DFT results

- Si: the Si(001) surface with 1 C, 2 Cl and 1 Si added, structure fe144f: PBEsol energy from the start -1.62 eV
- HfO2: the (−111) surface of monoclinic HfO2 with 1 N and 3 H added, and 2 O removed, structure 6de324: DFT-r2SCAN energy from the start -1.96 eV